Computed values

Immm RbO(001) on Fm-3m HfO2(110) was studied in r2SCAN+rVV10, where its ideal work of separation equals 0.231 J m⁻², its shortest interfacial contact distance equals 3.01 Å and its interface dipole barrier equals -0.433 eV.
Fe3Si(110) (Fm-3m) on top of Ti5Se4(100) (I4/m) was studied in r2SCAN+rVV10, where its ideal work of separation equals 1.50 J m⁻², its shortest interfacial contact distance equals 2.32 Å and its contact potential across the interface equals 1.33 eV.
Within r2SCAN+rVV10 with HSE06 band edges, a MoP2(021) (Cmc2_1) contact on CdTe(110) (F-43m) (remark: this method failed a lab check: a barrier's change between two metals on one substrate) is found to have an electron Schottky barrier of 0.310 eV and a hole Schottky barrier of 0.981 eV.
Within r2SCAN+rVV10 with HSE06 band edges, Fm-3m Ag(111) on P21 Te2O5(001) (remark: this method failed a lab check: a barrier's change between two metals on one substrate) is found to have an electron Schottky barrier of 0.375 eV and a hole Schottky barrier of 2.96 eV.
Immm LiC(112) on Fm-3m RaF2(111) was studied in r2SCAN+rVV10, where its ideal work of separation equals 0.730 J m⁻², its shortest interfacial contact distance equals 1.88 Å and its interface dipole barrier equals 0.946 eV.
Within a dielectric-dependent hybrid + spin-orbit coupling, an Y0.5Bi0.5Al0.25Sc0.75O3/BaTiO3 heterostructure on KTa0.75Nb0.25O3(001) (remark: this method failed a lab check: barrier for electrons) is found to have a CBO (BaTiO3 − Y0.5Bi0.5Al0.25Sc0.75O3) of -1.47 eV.
Within r2SCAN+rVV10, Cr3Si(100) (Pm-3n) on top of Ti4O5(001) (I4/m) is found to have an ideal work of separation of 3.37 J m⁻², a shortest interfacial contact distance of 1.96 Å and a contact potential across the interface of 2.11 eV.
Zn2InSbO6 (space group R3, #146) was studied in G0W0 from r2SCAN, where its calculated difference between the direct and fundamental G0W0 band gaps without excitonic effects equals 0.00 eV.
RbHoS2(10-14) (R-3m) on top of BaCu2S2(001) (Pnma) was studied in r2SCAN+rVV10, where its ideal work of separation equals 1.35 J m⁻², its shortest interfacial contact distance equals 2.26 Å and its interface dipole barrier equals -1.75 eV.
Within r2SCAN+rVV10 with HSE06 band edges, the GaN(110) (F-43m)/KNbO3(010) (Amm2) interface is found to have a VBO (GaN − KNbO3) of 2.09 eV and a CBO (GaN − KNbO3) of 1.80 eV.
Within r2SCAN+rVV10, Pm-3m RuAl(110) on P-3m1 Ti2O(0001) is found to have an ideal work of separation of 5.21 J m⁻², a shortest interfacial contact distance of 2.32 Å and a contact potential across the interface of 0.115 eV.
Within r2SCAN+rVV10 with HSE06 band edges, Pm-3m YMg(100) on I4/mmm Sr2TiO4(001) (remark: this method failed a lab check: a barrier's change between two metals on one substrate) is found to have an electron Schottky barrier of -0.0789 eV and a hole Schottky barrier of 3.61 eV.